{"compound": "NbV", "space_group": "Cmmm, no. 65", "system": "sheared by +1.5% between the [100] and [001] axes", "method": "MACE-MPA-0 (machine-learned potential)", "E(ε) − E(0) [meV per atom]": 0.053, "shearing stress [GPa]": 0.075}
{"compound": "Y5Ni2Bi", "space_group": "I4/mcm, no. 140", "system": "biaxially strained by +1.2% in the (001) plane", "method": "PET-OMAD-S (machine-learned potential)", "E(ε) − E(0) [meV per atom]": 0.777, "⟨σ∥⟩ (tension positive) [GPa]": 0.555}
{"compound": "GeSc2Se2Te2", "space_group": "Pmm2", "system": "+1.5% biaxial strain in the (010) plane, other dimensions held", "method": "GGA-PBE", "E(ε) − E(0) [meV per atom]": 3.739, "⟨σ∥⟩ (tension positive) [GPa]": 1.632}
{"compound": "2H-CuScO2", "space_group": "P63/mmc", "system": "-2% biaxial strain in the (0001) plane", "method": "PET-OMat-S (machine-learned potential)", "E(ε) − E(0) [meV per atom]": 7.470, "⟨σ∥⟩ (tension positive) [GPa]": -4.695}
{"compound": "Al4P3As", "space_group": "Cm, no. 8", "system": "biaxially strained by +3.6% in the (001) plane", "method": "MACE-MPA-0 (machine-learned potential)", "E(ε) − E(0) [meV per atom]": 23.46, "⟨σ∥⟩ (tension positive) [GPa]": 4.773}
{"compound": "LiBeAs", "space_group": "P4/nmm, no. 129", "system": "uniaxial [100] strain of +1%", "method": "PET-OMat-S (machine-learned potential)", "E(ε) − E(0) [meV per atom]": 0.654, "uniaxial stress (+ tensile, − compressive) [GPa]": 1.453}
{"compound": "RuPdNi2Ge4", "space_group": "Pm, no. 6", "system": "biaxially strained by +2.25% in the (100) plane", "method": "MACE-MPA-0 (machine-learned potential)", "E(ε) − E(0) [meV per atom]": 6.981, "⟨σ∥⟩ (tension positive) [GPa]": 3.266}
{"compound": "tsumoite (bismuth monotelluride)", "system": "sheared by +1.5% between the [0001] and [1-100] axes", "method": "PBE+D3(BJ)", "E(ε) − E(0) [meV per atom]": 0.948, "shearing stress [GPa]": 0.608}
{"compound": "Ti2Ni", "space_group": "Fd-3m, no. 227", "system": "uniaxial [001] strain of -2.4%", "method": "PET-MAD-S 1.6 (machine-learned potential)", "E(ε) − E(0) [meV per atom]": 2.200, "uniaxial stress (+ tensile, − compressive) [GPa]": -1.810}
{"compound": "PbCaSb4O12", "space_group": "P-31m, no. 162", "system": "uniaxial [1-100] strain of -1%", "method": "PET-MAD-S 1.6 (machine-learned potential)", "E(ε) − E(0) [meV per atom]": 0.804, "uniaxial stress (+ tensile, − compressive) [GPa]": -1.778}
{"compound": "CdZn3Se4", "space_group": "Pmm2", "system": "+3.6% biaxial strain in the (100) plane, other dimensions held", "method": "GGA-PBE", "remark": "doubtful", "E(ε) − E(0) [meV per atom]": 22.59}
{"compound": "Mo2SeS3", "system": "isolated sheet, -0.8% equibiaxial in-plane strain", "method": "Stillinger-Weber (force field)", "E(ε) − E(0) [meV per atom]": 1.547, "mean in-plane 2D stress (positive = tensile) [N/m]": -1.089}